PBE predicts that monoclinic CoFe$_5$P$_2$ [C2, No. 5] has a volumetric mass density of 7.46 g/cc, a decomposition energy ΔE$_d$ (compound minus competing phases) of 28 meV atom⁻¹, an E$_{coh}$ of 4.93 eV/atom and a Fermi-level density of states of 0.84 per eV per atom.

r²SCAN gives Nd2O2(O2) [C2/m] a volumetric mass density of 6.69 g/cc and a decomposition energy ΔE$_d$ (compound minus competing phases) of -58 meV atom⁻¹.

PBEsol predicts that Li2LaCu [F-43m] has a volumetric mass density of 4.36 g/cc and a Fermi-level density of states of 0.97 per eV per atom.

r²SCAN predicts that cubic PbLi$_2$Na [Fm$\bar{3}$m, No. 225] has a volumetric mass density of 4.76 g/cc, a decomposition energy ΔE$_d$ (compound minus competing phases) of 13 meV atom⁻¹, an E$_{coh}$ of 2.09 eV/atom and a Fermi-level density of states of 0.41 per eV per atom.

r²SCAN predicts that RbTa(PO4)2 [R-3] has a volumetric mass density of 4.07 g/cc, a decomposition energy ΔE$_d$ (compound minus competing phases) of 5 meV atom⁻¹ and an E$_{coh}$ of 5.85 eV/atom.

r2SCAN+rVV10 gives rhombohedral CaSrO$_2$ [R$\bar{3}$m, No. 166] a volumetric mass density of 4.34 g/cc, a decomposition energy ΔE$_d$ (compound minus competing phases) of 28 meV atom⁻¹ and an E$_{coh}$ of 5.60 eV/atom.

r2SCAN+rVV10 gives cubic ZrCs$_2$I$_6$ [Fm$\bar{3}$m, No. 225] a volumetric mass density of 4.76 g/cc and an E$_{coh}$ of 3.28 eV/atom.

r²SCAN predicts that tetragonal Pt$_3$RhMg$_4$ [P4/mmm, No. 123] (no spin) has a volumetric mass density of 10.72 g/cc, an E$_{coh}$ of 4.47 eV/atom and a Fermi-level density of states of 0.29 per eV per atom.

r²SCAN predicts that thallium manganese iron selenide (Tl₃MnFeSe₄) [C2] has a volumetric mass density of 6.76 g/cc and an E$_{coh}$ of 3.27 eV/atom.

PBE gives hexagonal CoLa$_2$Ge$_3$ [P6/mmm, No. 191] a volumetric mass density of 6.87 g/cc, a decomposition energy ΔE$_d$ (compound minus competing phases) of 21 meV atom⁻¹, an E$_{coh}$ of 4.83 eV/atom and a Fermi-level density of states of 0.67 per eV per atom.

r2SCAN+rVV10 predicts that monoclinic PbCaP$_2$Se$_6$ [P2$_1$, No. 4] has a volumetric mass density of 5.12 g/cc, a decomposition energy ΔE$_d$ (compound minus competing phases) of 2 meV atom⁻¹ and an E$_{coh}$ of 3.60 eV/atom.

r²SCAN gives orthorhombic Pd$_3$Mg$_3$Ho$_3$H [Amm2, No. 38] a volumetric mass density of 7.69 g/cc and a Fermi-level density of states of 0.63 per eV per atom.

r²SCAN predicts that monoclinic Li$_2$GeTeO$_6$ [C2, No. 5] has a volumetric mass density of 4.81 g/cc and an E$_{coh}$ of 4.38 eV/atom.

r²SCAN predicts that tetragonal NiKO$_2$ [I$\bar{4}$2d, No. 122] has a volumetric mass density of 3.84 g/cc and an E$_{coh}$ of 3.95 eV/atom.

PBE predicts that tetragonal BiBa$_2$O [I4/m, No. 87] has a volumetric mass density of 6.09 g/cc, an E$_{coh}$ of 4.14 eV/atom and a Fermi-level density of states of 0.06 per eV per atom.

PBE predicts that orthorhombic SnCaGeF$_6$ [Pmn2$_1$, No. 31] has a volumetric mass density of 2.95 g/cc, a decomposition energy ΔE$_d$ (compound minus competing phases) of 11 meV atom⁻¹ and an E$_{coh}$ of 4.51 eV/atom.